DFT results

With r²SCAN+U, we obtain for rhombohedral CaNiC₂O₆ (R3̄) an isochoric specific heat at 298 K of 0.708 J/(g K).
With r²SCAN+rVV10, we obtain for triclinic MgBi₂F₁₂ (P1̄) (at 300 K) a frequency below which heat is carried (50%) of 36 cm-1 and a frequency below which heat is carried (90%) of 166 cm-1.